Simulation summary

Crystal	Case	Theory	Remark	Result
a-InGaZnO4 surface at a coverage of 6.9 OH/nm²	band of the Ti-Cl stretch of Cl bonded to Ti (mixed with the Ti-O stretch of OH bonded to Ga and Ti; the higher in wavenumber of 2 such; one mode per cell) at the reacting site after the step O-H* + TiCl4 → O-TiCl3* + HCl, 1.2 nm² cell	r²SCAN+rVV10	not checked against measurements; one small patch, and a learned potential made the glass; the product may have lower forms	IR intensity per cell from the dynamic dipole normal to the surface 16 km/mol
α-cristobalite SiO2(101) with a single-silanol density of 4.9 nm⁻²	band of the Mo-O stretch of O bonded to Mo and Si (mixed with the Si-O stretch of O bonded to Mo and Si; one mode per cell) at the reacting site after the step O-MoCl4* + AlMe3 → O-MoMeCl3* + AlMe2Cl (earlier: MoCl5 binds at O-H and loses Cl as HCl), 1.6 nm² cell	DFT-PBEsol	not checked against measurements; the product may have lower forms	IR intensity per cell from the dynamic dipole normal to the surface 400 km/mol
otherwise clean Si(001)-(2×1) surface	band of the bend of SiH bonded to two Si and Sn (the lower in wavenumber of 2 such; one mode per cell) at the reacting site before the step H* + H* → H2(g) (at the two atoms of one dimer (Si-H and Sn-H)), 2.4 nm² cell	DFT-PBEsol	not checked against measurements	IR intensity per cell from the dynamic dipole normal to the surface 0.0 km/mol
β-Si3N4(0001) with 6.0 NH2/nm² and 6.0 NH/nm²	band of the symmetric N-H stretch of weakly hydrogen-bonded NH2 bonded to Si (4 modes per cell) at the reacting site before the step Ru(chd)(CO)3 → Ru(chd)(CO)2* + CO (chd = 1,3-cyclohexadiene), 1.5 nm² cell	DFT-PBEsol	not checked against measurements; rough, from few k-points	in-plane IR intensity per cell (x + y) 970 km/mol